r²SCAN gives intermetallic Sc$_2$Pt$_2$Ga$_3$Al (010) (Cm) (4.2 Å thin film) an electron work function of 4.3 eV. r²SCAN predicts that intermetallic TaMo$_{10}$ (110) (C2/m) (8.3 Å thin film) has an electron work function of 4.1 eV. DFT-LDA predicts that a (001)-oriented surface of Ti$_5$O$_2$ (titanium oxide) (C2/c) (10.7 Å thin film) has an electron work function of 3.0 eV. BLYP predicts that a (010) film of Ti3V2C5 (about 8 Å thick, with Zr for the outermost Ti) has an electron work function of 3.0 eV.